Task: estimate the LAK result for Rh8Zn5B4 (Cmmm) (r2SCAN structure, axes c < a < b).
Answer: ρλ along the a axis at constant λ 20.5 ×10⁻¹⁶ Ω m², ρ₀λ product along b (constant mean free path approximation) 33.3 ×10⁻¹⁶ Ω m², c-axis ρ₀λ figure of merit in the constant-mean-free-path approximation 12.0 ×10⁻¹⁶ Ω m² and ρ·λ (constant-MFP model, with ρ taken as 3/Tr σ) 18.5 ×10⁻¹⁶ Ω m²

Task: estimate the rev-vdW-DF2 result for L10 PtZn.
Answer: phonon cutoff frequency ν$_{max}$, excluding LO–TO splitting 211 cm⁻¹, zero-point energy 0.025 eV/atom and lattice vibrational entropy at T = 298 K per mol of formula units 77.6 J/(mol K)

Task: estimate the r2SCAN on r2SCAN+rVV10 geometries result for a surface Ge atom (bonded to H and 3 Si; 0.4 Å below the adsorbate-free surface's top heavy atom) beside reacted H2S (split into SH (on Si) and H (on Ge)) on bare Si0.5Ge0.5(100), with buckled dimers (p(2×2)) (coverage 0.82 per nm²) (remark: one random arrangement of the alloy; other products may be lower).
Answer: ground-state partial charge on Ge from Bader analysis 0.08 e and Ge Bader charge (core-hole state, incl. hole charge) -0.52 e

Task: estimate the optB88-vdW//rev-vdW-DF2 result for an adlayer of Cp on Co(0001) (0.85 nm² cell) (remark: not checked against measurements; a forced packing, past saturation).
Answer: mean formation energy per adsorbate at 4.7 per nm², against CH$_4$(g) and H$_2$(g) 5.52 eV

Task: estimate the HSE result for C15 Laves phase BaPd$_2$ (Fd-3m, #227) (geometry optimized at the r²SCAN level).
Answer: resistivity–mean free path product, constant-λ approximation 54.5 ×10⁻¹⁶ Ω m²

Task: estimate the r2SCAN+rVV10//rev-vdW-DF2 result for CH$_3$CH(CH$_3$)NH$_2$ on (010)-oriented NiSi with a mixed Ni/Si terminating layer (crystal axes chosen so that b < a < c) (remark: the same calculation in rev-vdW-DF2 missed its lab check).
Answer: adsorption energy E$_{ads}$ (negative = bound) -1.77 eV and formation energy (gas-phase references: CH$_4$, NH$_3$, H$_2$) 0.57 eV

Q: What does HSE06 on r2SCAN geometries give for an In atom (bonded to 6 O at 2.13 to 2.34 Å) in amorphous InGaZnO_x (In/Ga/Zn molar ratio 2/1/1) (quenched structure 3, no defects) (remark: such values missed their lab check, which had only other elements; a learned potential made the glass)?
A: The quadrupole coupling constant C_Q of ¹¹⁵In is 209 MHz.

Q: What does r2SCAN+rVV10 with PBEsol's Born charges and ε∞ give for perovskite SrTiO$_3$:Al,F (1 Al_Ti + 1 F_O per 8 f.u.) (most favorable arrangement found, cell and ions relaxed, space group P1, pseudo-cubic axes with a ≤ b ≤ c, monodomain fixed-strain response at 0 K) (remark: this method missed its lab check; the cell is polar, so this may be a frozen ferroelectric's response; its symmetry isn't settled; omits the quantum motion that keeps real SrTiO3 non-polar)?
A: The mean static dielectric constant ε$_0$ is 192, the ε$_a$(0) is 217, the b-axis static k value is 221 and the static permittivity parallel to the c axis is 139.

Task: estimate the RPBE on rescaled r2SCAN geometries result for a free-standing 1.76 nm thick (111) film of Rh (Fm-3m) (8 atomic layers, with 8 O atoms/nm² adsorbed in an ordered layer on the top face, 300 K, current along [10-1]) (remark: not checked against measurements; functionals differ widely on its moments).
Answer: ballistic conductance normalised to width 34.1 G₀/nm, specific ballistic conductance G$_b$/A 1.49 ×10¹⁵ S/m², per-area ballistic conductance ratio (G/A)/(G/A)_bulk 0.657 and conductivity normalised by its bulk value at the same constant τ 0.441

Q: What does r²SCAN give for hexagonal BaCuP (P6$_3$/mmc, #194) (geometry optimized at the r²SCAN level)?
A: The average Fermi velocity is 4.23 ×10⁵ m/s.

Task: estimate the ωB97M-V/C-PCM//B3LYP-D4 result for the aqueous cleavage of the Si-C bond of SiF-CH2 at a corner of the cage Si4(CH2)6, whose other corners bear H (a cluster model of SiC) by OH⁻ (3 further explicit waters, etchant at 1 mol/L, associative path) (remark: this method missed its lab check).
Answer: overall free-energy barrier ΔG‡ (25 °C, largest climb from the reactants or any earlier minimum) 110.3 kJ mol⁻¹ and log10 of the Eyring rate constant per bond (s⁻¹) at 25 °C and 1 M etchant -6.5

Task: estimate the LAK on r2SCAN geometries result for a Ga atom (bonded to 4 O at 1.83 to 1.87 Å) in amorphous InGaZnO_x (In/Ga/Zn molar ratio 2/1/2) (quenched structure 3, no defects) (remark: such values missed their lab check; a learned potential made the glass; the sign means little, as η is near 1).
Answer: C_Q(⁷¹Ga) -9.0 MHz

Task: estimate the r2SCAN+rVV10 result for a single Mo atom adsorbed on the Ru(0001) surface at 1/4 ML S coverage (remark: this method missed its lab check on metal adatoms; the added element's arrangement is assumed).
Answer: adsorption energy relative to the free atom (negative = bound) -4.889 eV

Task: estimate the ωB97M-V//ωB97X-D3(BJ) result for gaseous W(CO)(N2)⁺ (cation of: carbonyl(dinitrogen)tungsten).
Answer: lowest-energy spin multiplicity 6

Task: estimate the HSE result for Zr5Ge3 (P63/mcm) (r2SCAN structure).
Answer: G/A (ballistic) across (0001) 0.329 ×10¹⁵ S/m², G/A (ballistic) across (10-10) 0.231 ×10¹⁵ S/m², G/A (ballistic) across (11-20) 0.236 ×10¹⁵ S/m² and G/A (ballistic) across (10-11) 0.310 ×10¹⁵ S/m²

Q: What does ωB97M-V/SMD//B3LYP-D4 give for aqueous-phase Si–C scission by F⁻ in the Si(OH)$_3$-CH$_2$SiH$_3$ cluster model of SiC or SiCO (3 added explicit waters, c(etchant) = 1 mol/L, along the associative path) (remark: this method missed its lab check)?
A: The gas-phase electronic contribution to the activation free energy at 25 °C is -34.6 kJ mol⁻¹, the solvation part of ΔG$_{act}$ (continuum model, T = 25 °C) is 103.6 kJ mol⁻¹, the ZPE part of the Gibbs barrier (25 °C) is 7.8 kJ mol⁻¹, the thermal enthalpy contribution to the Gibbs free energy of activation at 25 °C is -4.2 kJ mol⁻¹ and the -TΔS term in the Gibbs free energy barrier at 25 °C is 63.8 kJ mol⁻¹.

Q: What does rev-vdW-DF2//r2SCAN+rVV10 give for the reaction [C2H5S]* + HfCl4 → Cl* + [C2H5S]HfCl3 at a full inhibitor layer of ethanethiol (bound by EtSH + OH* → C2H5S* + H2O; 3.3 per nm²) on a-HfO$_2$ slab with 6.7 surface OH per nm² (1.19 nm² of surface per supercell) (remark: not checked against measurements; one patch of a glass that a learned potential made)?
A: The overall reaction energy, separated reactants to separated products is 0.12 eV.

Task: estimate the r²SCAN result for a Si dangling bond (backed by three Si, a centre of the Pb family) near the interface of Si(001) surface covered with Si$_2$N$_2$O (0.8 Å into the Si from interface 1, total charge 0, reaction: Si-H + HF → Si-F + H2) (remark: one path at one site in one model; an end point may not be fully relaxed; not checked against measurements).
Answer: energy of the initial state with respect to a lone neutral passivated site and a free HF molecule 0.58 eV, transition-state energy relative to the isolated neutral passivated site and gas-phase HF 0.91 eV, E$_{final}$ − [E(isolated neutral passivated site) + E(HF, gas)] -0.33 eV and ΔE$_{rxn}$ (separated reactants → separated products) -0.94 eV

Task: estimate the r²SCAN result for zinc-blende SiC (3C, F-43m) with 3.12% B substitution on the C sublattice (1.5×10²¹ dopants/cm³) (neutral dopants in a periodic supercell, undoped r2SCAN lattice parameters, without SOC) (remark: not checked against measurements).
Answer: change in VBM energy due to doping, with the host atom cores as reference 0.295 eV, remaining spectral weight at the top of the valence band 72 %, B character of the VBM 14 %, spin splitting at the top of the valence band (E$_{minority}$ − E$_{majority}$) 0.049 eV, CBM shift upon doping, with host-core alignment 0.075 eV and band-unfolding weight of the CBM state 99 %

Q: What does LAK + defect scattering theory give for Sc at a substitutional site ($\mathrm{Sc_{Ta}}$) in cubic tantalum (Im-3m, #229)?
A: The residual resistivity per atomic percent in the dilute limit is 2.80 μΩ cm per at.%.

Task: estimate the PBE0-D3(BJ)//ωB97X-D3(BJ) result for the gas-phase dissociative ionization e⁻ + AsHMe → AsH⁺ + CH3 + 2 e⁻ (remark: not checked against measurements).
Answer: 0 K thermochemical limit for the reaction 12.14 eV

Task: estimate the RPBE//r2SCAN+rVV10 result for the etch step (*Si)2(*SiH)SiBr + H2O(g) → (*Si)2SiBr(OH) + *SiH2 (H2O breaking the Si-Si dimer bond) on H/Si(100)-(2×1) with H-Si-Si-H dimers (simulation box with 1.18 nm² in-plane area) (remark: not checked against measurements).
Answer: E$_{ads}$ = E(surface + reactant) − E(surface) − E(reactant) 0.14 eV and ΔE (separated reactants → product) -0.04 eV

Q: What does optB88-vdW//rev-vdW-DF2 give for CH$_3$C(CH$_3$)N* → CH$_3$C(CH$_2$)N* + H* on the Si-terminated Mo$_3$Si(110) surface (remark: not checked against measurements)?
A: The surface reaction energy ΔE, each adsorbate in its own cell is 0.29 eV.

Q: What does HSE give for a vacant Zn site neighboring an interstitial H atom ($\mathrm{Va_{Zn}}$–$\mathrm{H_{i}}$) in wurtzite zinc oxide (lowest-energy configuration for each charge state) (remark: not checked against measurements)?
A: The lowest principal value of the elastic dipole tensor for q = +1, E$_F$ = E$_{VBM}$ (positive = expansive) is 3.7 eV, the P$_2$ (principal elastic dipole components ordered P$_1$ ≤ P$_2$ ≤ P$_3$, positive = expansive), q = +1, E$_F$ = E$_{VBM}$ is 6.5 eV and the P$_1$ in the +1 charge state for E$_F$ = E$_v$ (elastic dipole principal values ordered P$_1$ ≥ P$_2$ ≥ P$_3$, positive for dilatation of the crystal) is 7.0 eV.